1. rutile SnO2, Be replacing Sn: hybrid DFT (HSE06) (remark: the host's gap may be too narrow) charge-state transition level (2+/+) referenced to the VBM 1.01 eV
2. solid Rh2(C11H19N2)4 (C11H19N2 has SMILES CC(C)(C)c1cc(C(C)(C)C)[n-]n1), C2/c molecular crystal with 2 formula units in the primitive unit cell: rev-vdW-DF2 (remark: this method missed its lab check on differences between like compounds; melting and decomposition are ignored; this method overstates metal-organics' vapor pressures, on average over tenfold; this functional's sublimation energies depend on the pseudopotentials) base-10 logarithm of the vapor pressure in Pa at 25 °C -13.5, base-10 logarithm of the vapor pressure in Pa at 275 °C 0.8, base-10 logarithm of the vapor pressure in Pa at 325 °C 2.2, base-10 logarithm of the vapor pressure in Pa at 375 °C 3.4, temperature for a sublimation pressure of 1 Torr 595 K
3. gas-phase ion-pair formation e⁻ + Cu(acac)(C2Me2) → Cu(C2Me2)⁺ + acac⁻ + e⁻, C2Me2: 2-butyne, acac: acetylacetonato: r2SCAN-D4//ωB97X-D3(BJ) (remark: not checked against measurements) thermochemical threshold at 0 K 7.95 eV
4. cubic Sc2O3 in Ia-3, N–Mg defect pair (N_O–Mg_Sc), defect charge 0, Sc site with CN = 6, host d(Sc–O) = 2.08–2.16 Å: DFT (r2SCAN) (remark: such values missed their lab check, which had only other elements) defect-induced change in the 2p binding energy of one scandium atom 2.3 Å from the center of the defect (initial-state model, relative to the perfect crystal) -0.80 eV, defect-induced change in the 2p binding energy of one scandium atom 2.4 Å from the center of the defect (initial-state model, relative to the perfect crystal) -0.18 eV, defect-induced change in the 2p binding energy of one scandium atom 2.5 Å from the center of the defect (initial-state model, relative to the perfect crystal) -0.17 eV, defect-induced change in the 2p binding energy of one scandium atom 3.6 Å from the center of the defect (initial-state model, relative to the perfect crystal) -0.07 eV, defect-induced change in the 2p binding energy of one scandium atom 4.5 Å from the center of the defect (initial-state model, relative to the perfect crystal) -0.16 eV, defect-induced change in the 2p binding energy of one scandium atom 5.6 Å from the center of the defect (initial-state model, relative to the perfect crystal) -0.18 eV
5. (0001) surface of fluorinated α-Al2O3, 10.2 F atoms/nm², ligand transfer F* + BCl3 → Cl* + BFCl2, which hands Cl to a top Al atom (originally bonded to 2 O and 2 F; already with 2 Cl in place of as many F), A = 1.37 nm² per surface cell: ωB97M-V//r2SCAN+rVV10 (remark: not checked against measurements; the starting surface has a lower form) adsorption energy of the reactant in the initial state, negative when bound -0.53 eV
6. rutile cell of 16 TiO2 formula units with 1 Ti replaced with Pb and 2 H inserted interstitially, minimum-energy configuration among those examined, no residual stress, sp. gr. P1, rutile parent-cell axes (a ≤ b): r2SCAN+rVV10 (remark: not checked against measurements; the rutile cell can't hold a distortion that may lower it; undoped rutile TiO2 comes out much too soft; includes local shifts around the defects) average Ti polar off-centering along a 0.006 Å, average polar displacement of Ti along b 0.033 Å, mean Ti polar displacement along the c axis 0.005 Å, P_ion (formal charges) 6.7 μC/cm²
7. gas-phase protolysis Pt(CH3)3Cp + N2H4 → Pt(NH2NH)(CH3)2Cp + CH4: transition-state theory with Eckart tunneling on r2SCAN-D4//ωB97X-D3(BJ) (remark: the same calculation in ωB97M-V missed its lab check on rates) log10 of the bimolecular rate constant in cm³/(molecule·s) at 100 °C (high-pressure limit) -35.1, log10 of the bimolecular rate constant in cm³/(molecule·s) at 200 °C (high-pressure limit) -31.1, log10 of the bimolecular rate constant in cm³/(molecule·s) at 300 °C (high-pressure limit) -28.3, log10 of the bimolecular rate constant in cm³/(molecule·s) at 400 °C (high-pressure limit) -26.2
8. CHOH/Ir(111) with 1.9 acac nm⁻² preadsorbed, 1.61 nm² cell, acac: acetylacetonate: rev-vdW-DF2 shortest C-Ir distance (adsorbate C, surface Ir) 2.05 Å, shortest O-Ir distance (adsorbate O, surface Ir) 2.24 Å, r(C–H) within the adsorbate 1.10 Å, r(C–O) within the adsorbate 1.45 Å, r(O–H) within the adsorbate 1.02 Å
9. the reaction CH3OH* → CH2OH* + H* on Mo(321) precovered with 3.6 N(CH3)2 per nm², 1.11 nm² cell: RPBE//rev-vdW-DF2 (remark: not checked against measurements) reaction energy relative to isolated adsorbed species, without coadsorbate interactions 0.02 eV
10. ScF3(100) (6-fold coordinated site), reaction Sc(NMe2)2* + F* + HNMe2(g) → Sc(NMe2)3* + HF(g) at a top Sc atom (originally bonded to 6 F), A = 1.62 nm² per surface cell: RPBE//r2SCAN+rVV10 (remark: not checked against measurements; a state may be metastable) reaction energy of the ligand uptake step 2.82 eV
11. wurtzite AlN in P63mc, Tc replacing Al, overall spin moment 1 μB when the defect charge is +1, 0 μB when it is 0: DD-r2SCAN (remark: such barriers missed their lab check, and real ones can be far lower) Marcus barrier for electron capture in charge state +1 2.34 eV, Marcus barrier for valence-band hole capture by the 0 charge state 2.48 eV
12. low-density non-crystalline InGaZnO4 (mass density 4.75 g/cm³), O atom (of those within 4 Å) whose 1s level changes most at an O vacancy holding one H (charge -1; with two electrons trapped on metals): r2SCAN ΔSCF (remark: not checked against measurements; a learned potential made the glass; most sites may ionize in a larger cell; some sites aren't minima in HSE06; some sites include a lasting rearrangement of the glass; most sites are probably less stable than at charge +1) O 1s binding energy shift scatter (1σ, 26 sites) 0.39 eV
13. fluorinated bixbyite Y2O3(111), with 3.1 F per nm², reaction Y(TMEDA)* + 3 F* → Y vacancy + YF3(TMEDA)(g) (TMEDA = tetramethylethylenediamine) at a top Y atom (originally bonded to 3 O and 3 F), 1.94 nm² cell: HSE06-D3(BJ)//r2SCAN+rVV10 (remark: not checked against measurements) energy to desorb the etch product 7.47 eV
14. free-standing (011) slab of monoclinic (P21/c) ZrO2 with 8 cation layers, 1 × (2 N replacing 3 O) per surface in a 38 Å² cell: HSE06 on r2SCAN+rVV10 geometries (remark: not checked against measurements) change in ionization potential relative to the bare film (from the bulk VBM, averaged over both surfaces) -1.06 eV
15. reaction Ni(dmap)2* → Ni(CH3N(CH3)CH2C(CH3)O)(dmap)* + H* on Ni(111), dmap: 1-dimethylamino-2-propoxide: r2SCAN+rVV10//rev-vdW-DF2 (remark: the same calculation in rev-vdW-DF2 missed its lab check) forward activation barrier from the adsorbed reactant 1.04 eV, Ea,app (from the gas-phase reactant) -1.94 eV
16. GaN (wurtzite), Zn content 8.33% and Sn content 8.33% of cation sites, stress-free, single Ga40Zn4Sn4N48 special quasirandom structure, lowest-barrier path found without constraints for polarization reversal in 48 formula units: r2SCAN+rVV10 (remark: not checked against measurements) ΔEsw (switching barrier) 114.6 meV per formula unit